rutile GeO2, Au_Ge center, charge -1, spin 1, about D2h symmetry, nucleus: Ge with 6 O at 1.84 to 1.91 Å, 3.44 Å from the atom with the most spin, mean of 4 alike by HSE06 hybrid DFT → CQ(⁷³Ge) 11.1 MHz, quadrupole asymmetry parameter 0.84, net unpaired spin inside the atomic Voronoi polyhedron 0.002 electrons, d contribution to the site's PAW-sphere spin magnetisation 0.001 electrons